titanium pyroarsenate [No. 15] was studied in DFT-r2SCAN, where its mean Bader basin volume (Ti) equals 6.8 Å³, its mean Bader basin volume (As) equals 7.5 Å³ and its mean Bader basin volume (O) equals 14.9 Å³.

HfRhSn [No. 190] was studied in DFT-r2SCAN, where its mean Bader basin volume (Hf) equals 14.4 Å³, its mean Bader basin volume (Rh) equals 21.3 Å³ and its mean Bader basin volume (Sn) equals 20.2 Å³.

Within DFT-r2SCAN, CoNi2Cu [No. 47] is found to have a mean Bader basin volume (Co) of 10.5 Å³, a mean Bader basin volume (Ni) of 11.0 Å³ and a mean Bader basin volume (Cu) of 10.8 Å³.

Within r2SCAN+rVV10, PdTeICl [No. 2] is found to have a mean Bader basin volume (Pd) of 18.7 Å³, a mean Bader basin volume (Te) of 25.3 Å³, a mean Bader basin volume (I) of 36.1 Å³ and a mean Bader basin volume (Cl) of 29.4 Å³.

Within DFT-r2SCAN, Sc2Nb4Sn3C3 [No. 15] is found to have a mean Bader basin volume (Sc) of 10.3 Å³, a mean Bader basin volume (Nb) of 14.5 Å³, a mean Bader basin volume (Sn) of 26.1 Å³ and a mean Bader basin volume (C) of 13.1 Å³.

Within DFT-r2SCAN, SrAg2GaAl [No. 129] is found to have a mean Bader basin volume (Sr) of 19.6 Å³, a mean Bader basin volume (Ag) of 27.4 Å³, a mean Bader basin volume (Ga) of 20.8 Å³ and a mean Bader basin volume (Al) of 14.9 Å³.

Within DFT-r2SCAN, NaTbP2S6 [No. 2] is found to have a mean Bader basin volume (Na) of 10.3 Å³, a mean Bader basin volume (Tb) of 16.3 Å³, a mean Bader basin volume (P) of 10.6 Å³ and a mean Bader basin volume (S) of 30.0 Å³.

SnReO4Cl [No. 31] was studied in r2SCAN+rVV10, where its mean Bader basin volume (Sn) equals 21.2 Å³, its mean Bader basin volume (Re) equals 10.9 Å³, its mean Bader basin volume (O) equals 15.0 Å³ and its mean Bader basin volume (Cl) equals 28.3 Å³.

Within DFT-r2SCAN, Pd12Au6Sb [R-3] is found to have a mean Bader basin volume (Pd) of 15.2 Å³, a mean Bader basin volume (Au) of 17.2 Å³ and a mean Bader basin volume (Sb) of 16.5 Å³.

Within DFT-r2SCAN, Ca2MgPt4Zn3 [No. 115] is found to have a mean Bader basin volume (Ca) of 13.7 Å³, a mean Bader basin volume (Mg) of 6.0 Å³, a mean Bader basin volume (Pt) of 27.5 Å³ and a mean Bader basin volume (Zn) of 14.6 Å³.

C16H11NOS2 [No. 2] was studied in r2SCAN+rVV10, where its mean Bader basin volume (C) equals 10.6 Å³, its mean Bader basin volume (H) equals 6.5 Å³, its mean Bader basin volume (O) equals 17.5 Å³, its mean Bader basin volume (N) equals 16.0 Å³ and its mean Bader basin volume (S) equals 24.5 Å³.

Ag6Al [No. 148] was studied in DFT-r2SCAN, where its mean Bader basin volume (Ag) equals 17.8 Å³ and its mean Bader basin volume (Al) equals 12.1 Å³.